First-principles data

[r²SCAN] BaPt3Si (No. 99): absorption of a small sphere in water (400 to 700 nm) = 16 μm²/μm³, absorption of a small sphere in water (700 to 1350 nm) = 4.2 μm²/μm³
[HSE] RhP3O9 (No. 9): calculated band gap = 4.11 eV